Calculated properties

Task: estimate the LDA result for Ga substituting for Al (GaAl) (next to 6 Al, 2 Ir and 5 Pd) in IrPd3Al4 (R3) (1 out of 16).
Answer: density of states within about 0.4 eV of the Fermi energy 0.382 states/eV per atom

Q: What does HSE give for a neutral interstitial H atom (H_{i}) in Cs2ZnF5 (P4/mmm) (relative to the pure elements, supercell of 32 atoms) (remark: doubtful: it includes the strain energy of another functional's geometry)?
A: The formation enthalpy is -4.10 eV.

Task: estimate the PET-OMAD-S (machine-learned potential) result for La2Zn4Ge2CN (C2/m).
Answer: formation enthalpy -0.33 eV atom⁻¹

Task: estimate the HSE result for CsRbInBr5 (Pmmm).
Answer: avg. distance from Rb to its 10 NNs 3.856 Å

Task: estimate the GGA-PBEsol result for a (11-20) slab of CsNaHgF6 (P312) (8.9 Å slab).
Answer: average distance from each atom to its closest neighbor 2.118 Å, film thickness (nucleus to nucleus) 8.116 Å and closest atom–atom distance 1.947 Å

Q: What does HSE give for a neutral Zr vacancy (site 2 of 3) in Zr3CrAl2C2 (P3m1) (32-atom cell, from the pure elements) (remark: doubtful: it includes the strain energy of another functional's geometry)?
A: The formation enthalpy is 5.44 eV.

Q: What does GGA-PBEsol give for a (110) slab of Nb4WMo5 (P4/mmm) (9.0 Å slab)?
A: The E_surf is 2.91 J/m^2.

Q: What does PET-OMat-S (machine-learned potential) give for In5SbP2S3 (Pmm2)?
A: The cell volume per atom is 29.5 Å³ per atom.

Task: estimate the HSE result for NiPt3Ge2 (Pmc21).
Answer: cell volume per atom 14.8 Å³ per atom

Q: What does vdW-DF-cx give for a neutral Ta interstitial (Ta_{i}) in MoTaS2Se2 (P-6m2) (relative to the pure elements, supercell of 24 atoms) (remark: doubtful: it includes the strain energy of another functional's geometry)?
A: The formation enthalpy is 0.23 eV.

Task: estimate the B3PW91 result for ScInGaCrO6 (R3).
Answer: cell volume per atom 11.0 Å³ per atom

Task: estimate the GGA-PBEsol result for a neutral P vacancy (site 3 of 4) in Fe3CoP4 (Pm) (32-atom cell, from the pure elements).
Answer: formation enthalpy 3.58 eV